Calculated properties

When a sheet of ordered Hf0.75Zr0.25Se1.5S0.5 is calculated with DFT-PBEsol, the hole effective mass m_h* harmonically averaged over directions is 0.181 m_e.

When the (001) facet of FeSi-type RuGe (4.9 Å film) is calculated with DFT-PBE, the specific surface energy is 1.28 J/m^2.

When the (100) facet of tantalum diarsenide [C2/m] (12.3 Å film) is calculated with PET-OMat-S (machine-learned potential), the specific surface energy is 1.23 J/m^2.

When cobalt nickel silicide (Co4NiSi10) [R-3m] is calculated with MACE-MPA-0 (machine-learned potential), the bulk modulus is 188 GPa.

We ran DFT (LDA) on a neutral tungsten vacancy defect in ordered Mo0.5W0.5S0.5Se1.5 [P3m1] (24-atom cell) and found that its computed E_gap (HOMO-LUMO) is 0.000 eV.

We ran Stillinger-Weber (force field) on ordered CdS0.5Se0.5 [P3m1] and found that its volume is 26.2 A^3/atom.

We ran DFT-r2SCAN on the (110) facet of RuNiAl2 intermetallic [P4/mmm] (4.2 Å film) and found that its work function is 4.82 eV.

We ran DFT-PBEsol on the (110) surface of MoGeSi [I4mm] (11.5 Å film) and found that its specific surface energy is 2.19 J/m^2.

We ran optB88-vdW on Fe7Co5Pt2 intermetallic [Cmmm] and found that its DOS near E_F (about ±0.4 eV) is 0.872 states/eV per atom, its spin polarization near E_F is -56.14 % and its largest atomic spin magnetic moment is 2.806 Bohr magnetons.

We ran DFT-PBE on Ti2FeS2Se2 [C2/m] and found that its DOS near E_F (about ±0.2 eV) is 0.563 states/eV per atom.

When the (11-20) facet of ordered Ta0.5Nb0.5N [P-6m2] (5.9 Å film) is calculated with DFT (LDA), the work function is 4.43 eV.

When the (001) facet of niobium nitride (Nb4N5) [I4/m] (8.6 Å film) is calculated with rev-vdW-DF2 (remark: doubtful: it includes the strain energy of another functional's geometry), the specific surface energy is 1.59 J/m^2.

When the (10-10) facet of MgZn2-type Al2Hf (9.0 Å film) is calculated with DFT-PBE, the work function is 3.60 eV.

We ran DFT-HSE06 on the (010) facet of magnesium zinc oxide (Mg5ZnO6) [Cmmm] (6.3 Å film) and found that its computed E_gap is 3.78 eV.

When a sheet of W2S3Se [Pm] (1 layer) is calculated with rev-vdW-DF2, the cleavage energy is 0.36 J/m^2.

When alpha-PbO2-type GeO2 [Pbcn] is calculated with DFT-PBEsol, the lattice parameter a is 4.321 Å, the unit-cell parameter b is 5.340 Å and the lattice parameter c is 4.786 Å.